Simulation summary

ZnKP, (112̄0) thin film, thickness ≈ 8 Å
functional: r²SCAN
conduction band minimum below the vacuum level: 2.15 eV

rutile VO2 [P42/mnm]
functional: GGA-PBEsol
density of states N(E) averaged over approximately E_F ± 0.2 eV: 0.502 states/eV per atom
spin polarization near the Fermi level: 82.05 %
highest spin magnetic moment among all atomic sites: 0.860 μ_B

PdTi₂S₆ [P1̄, #2]
functional: PET-OMAD-S+D3(BJ) (machine-learned potential)
Hill shear modulus: 34.13 GPa
E_VRH: 85.09 GPa
Voigt-Reuss-Hill Poisson ratio ν_VRH: 0.247

Ti₄MgO₈ [I4̄m2, #119], Tiᵢ⁰ center, 26-atom cell, chemical potentials of the pure elements
functional: GGA-PBEsol
formation energy E_f: -1.26 eV